Formula & Case & Method & Remark & Result \\
\hline
hydrogen interstitial in low-density a-InGaZnO$_4$ with a density of 5.24 g cm⁻³ & charge +1, H bonded to an O whose neighbours are Zn at 1.95 Å, Zn at 2.07 Å, In at 2.35 Å, next O at 2.64 Å from the H & DFT-r2SCAN & a learned potential made the glass; this method's wavenumbers just missed their lab check & harmonic O-H stretch wavenumber 3715 cm-1; O-H bond length 0.969 Å; Bader charge of H 0.59 e \\
silanol-terminated SiO$_2$(101) in the α-cristobalite structure, α$_{OH}$ = 4.9 OH/nm² (single silanols only) & reaction O-HfI3* + H2S → O-HfI2(SH)* + HI (co-reactant's ligand exchange; following O-H* + HfI4 → O-HfI3* + HI; the grafted Hf is bonded to one O and one OH of the surface), slab model with a 1.63 nm² lateral cell & r²SCAN+rVV10 & - & Bader charge of the reacting Hf atom at the transition state 2.36 e; Bader charge of the reacting I atom at the transition state -0.55 e; Bader charge of the reacting S atom at the transition state -0.30 e; Bader charge of the reacting H atom at the transition state 0.19 e \\